DFT results

crystal	symmetry	case	theory	vibrational energy ħω of Br in the fixed host (lowest of three modes) [meV]	vibrational energy ħω of Br in the fixed host (middle of three modes) [meV]	vibrational energy ħω of Br in the fixed host (highest of three modes) [meV]
tungsten	Pm-3n	Br–vacancy complex, the lowest of the inequivalent W sites, Br next to 10 W	r²SCAN	17	20	27